## reduced-density amorphous InGaZnO₄ (ρ = 5.53 g cm⁻³), In atom (neighbours O at 2.07, 2.09, 2.10, 2.14 and 2.20 Å; nearest metal In at 3.27 Å), defect-free, quenched sample 8
r2SCAN ΔSCF results
remark: not checked against measurements; a learned potential made the glass
indium 3d core-level binding energy minus its mean value in the film without defects: -0.02 eV